Simulation summary

harmonic transition-state theory on r2SCAN+rVV10//rev-vdW-DF2 predicts that the reaction Si2H6* + I* → SiH3SiH2* + HI* on Cu(111) (remark: the same calculation in rev-vdW-DF2 missed its lab check on barriers; an adsorbate has partly split; close to its periodic image, so may depend on the cell's size; only an estimate, as no saddle converged) has a log10 of the forward reaction rate per site in s⁻¹ at unit coverages and 200 °C of -4.7, a log10 of the forward reaction rate per site in s⁻¹ at unit coverages and 300 °C of -1.6 and a log10 of the forward reaction rate per site in s⁻¹ at unit coverages and 400 °C of 0.6.
harmonic transition-state theory on rev-vdW-DF2 predicts that C2H5* → CH3CH* + H* on Rh(211) (remark: this method missed its lab check on barriers) has a log10 kf(200 °C) in s⁻¹ of 10.6, a log10 kf(300 °C) in s⁻¹ of 11.0, a log10 kf(400 °C) in s⁻¹ of 11.3 and a log10(k_rev/s⁻¹) at 300 °C, per site at unit coverages of 8.3.
harmonic transition-state theory on r2SCAN+rVV10//rev-vdW-DF2 gives N2* → 2 N* on Ir(111) (remark: the same calculation in rev-vdW-DF2 missed its lab check on barriers) a log10 kf(200 °C) in s⁻¹ of -14.5, a log10 kf(300 °C) in s⁻¹ of -9.9, a log10 kf(400 °C) in s⁻¹ of -6.6, a log10(k_rev/s⁻¹) at 300 °C, per site at unit coverages of -10.4 and a base-10 logarithm of the reactive sticking coefficient at 300 °C of -19.1.
harmonic transition-state theory on r2SCAN+rVV10//rev-vdW-DF2 gives MoOBr2* → MoBr2* + O* on the Si-terminated tetragonal MoSi2(112) surface (remark: the same calculation in rev-vdW-DF2 missed its lab check on barriers) a log10 kf(200 °C) in s⁻¹ of 9.0, a log10 kf(300 °C) in s⁻¹ of 9.7, a log10 kf(400 °C) in s⁻¹ of 10.1 and a log10(k_rev/s⁻¹) at 300 °C, per site at unit coverages of 4.4.